DFT results

Ge2COS in Cc ((001) in-plane biaxial strain of -0.75%) was studied in PBE0@PBE, where its theoretical band gap equals 3.28 eV. AlIn2GaO6 in R3 was studied in DFT-PBE, where its theoretical band gap equals 1.94 eV.